First-principles data

Calculations on the recoil ejection of Si(SiH)F2 from the surface of Si(111), with one H on each top Si atom, then modified (added HF: 1.7 per nm²) (kick along the outward normal to the group Si(SiH)F2 as a whole, which has 3 Si-Si bonds to the surface and whose Si lies 2.98 Å below the highest atom, 1.15 nm² cell at 0 K, one trajectory after a recoil of 24.88 eV) with r2SCAN molecular dynamics yield an attractive force drawing Si(SiH)F2 back to the surface after 63.56 fs of -0.20 eV/Å and an attractive force drawing Si(SiH)F2 back to the surface after 74.91 fs of -0.06 eV/Å.